Simulation summary

| compound | symmetry | case | functional | result |
|---|---|---|---|---|
| Ti3Si5C8 | No. 156 | +2% biaxial strain parallel to (11-20) | DFT-HSE06 | unit-cell edge length a 3.201 Å; unit-cell parameter c 21.23 Å; theoretical density 3.401 g/cm3; average nearest-neighbor distance 1.926 Å; distance from silicon to the closest atom in its first coordination shell 1.890 Å; maximum distance from Si to its first-shell neighbors 1.952 Å |
| HfZrAl4 | No. 216 | - | DFT-r2SCAN | unit-cell edge length a 7.460 Å; theoretical density 6.042 g/cm3; average nearest-neighbor distance 2.788 Å |
| WPd2Pt | No. 139 | +4.5% biaxial strain parallel to (001) | DFT-r2SCAN | unit-cell edge length a 4.011 Å; unit-cell parameter c 7.714 Å; theoretical density 15.83 g/cm3; average nearest-neighbor distance 2.783 Å; distance from platinum to the closest atom in its first coordination shell 2.783 Å; maximum distance from Pt to its first-shell neighbors 2.837 Å |
| TaNbN2 | P-3m1 | -0.75% biaxial strain in the (11-20) plane | DFT-r2SCAN | unit-cell edge length a 2.908 Å; unit-cell parameter c 5.824 Å; theoretical density 11.67 g/cm3; average nearest-neighbor distance 2.214 Å; distance from niobium to the closest atom in its first coordination shell 2.244 Å; maximum distance from Nb to its first-shell neighbors 2.249 Å |